- SrZnSi2N4 [P-62c, #190]: DFT (r2SCAN) gap's change for 1% of stretch in the plane -47 meV